compound; system; functional; remark; result
excess helium atom in a-Ta₃₆Si₁₄N₅₀; in one cell, at the most stable site, with nearby atoms N 2.31, Ta 2.34, N 2.35, N 2.44, N 2.45, Ta 2.73 Å away, without zero-point energy; PBEsol on rescaled r²SCAN geometries; "not checked against measurements; the glass itself settled at a site, which makes this unsure; a most stable site has a host atom moved to another place, and a lower one may have been missed; a learned potential made the glass"; solution energy at the most stable site (per atom, from He gas) 0.77 eV
reaction ScCp2Cl* → ScCp2* + Cl* on Al/Sc-terminated Al3Sc(111) precovered with 10.3 Sc per nm²; 2.03 nm² cell; rev-vdW-DF2; "this method missed its lab check on clean surfaces' barriers; the program warned about an electronic state; an adsorbed state may be short-lived; it may split as it lands"; activation barrier from the adsorbed reactant 0.13 eV